DFT results

Formula; Space group; System; Functional; Calculated bandgap [eV]
orthorhombic Si2Te; Cmcm; under 8 GPa pressure; HSE06 hybrid DFT; 0.00
orthorhombic Ag2SeO4; Fddd; -; GW (G₀W₀@r²SCAN); 2.12